{"formula": "clean AlN(10-10)", "case": "ordered monolayer of the carboxylic acid C3H6O2 (R-COOH → RCOO* + H*, R = ethyl, H* on a surface anion)", "xc": "BEEF-vdW on rev-vdW-DF2 geometries", "remark": "this kind of calculation missed its lab check", "packing density with the lowest energy per molecule (out of 2.59, 3.24 and 4.32) [molecules/nm²]": 3.24}